KTaO3 in R-3
functional: DFT (PBEsol)
wavenumber of the lowest-lying optical phonon at the Brillouin zone centre (negative if imaginary): 94.82 cm-1

Nb2CuCS2 in P3m1, -1.5% biaxial strain in the (11-20) plane
functional: r2SCAN+SOC
cell volume per atom: 14.4 Å^3/atom